perovskite-phase SrTiO$_3$, (111)-oriented film under -2% biaxial strain, space group P$\bar{1}$, pseudocubic setting with a ≤ b ≤ c; PBEsol on r2SCAN+rVV10 geometries (remark: not checked against measurements); average BEC of Sr along a: 2.52 e; average Born dynamical charge of Sr along b: 2.54 e; average dynamical effective charge of strontium in the c direction: 2.56 e; average BEC of Ti along a: 7.26 e; average Born dynamical charge of Ti along b: 7.27 e; average dynamical effective charge of titanium in the c direction: 7.26 e
perovskite SrTiO3 with 4 Ba for Sr in 8 formula units, one quasi-random cell, (001) film clamped to the lattice of SrVO3, space group P42mc, pseudocubic axes a ≤ b; PBEsol on r2SCAN+rVV10 geometries (remark: not checked against measurements; for one orientation of the dopants); average BEC of Sr along a: 2.58 e; average Born dynamical charge of Sr along b: 2.58 e; average dynamical effective charge of strontium in the c direction: 2.67 e; average BEC of Ba along a: 2.70 e; average Born dynamical charge of Ba along b: 2.70 e; average dynamical effective charge of barium in the c direction: 2.97 e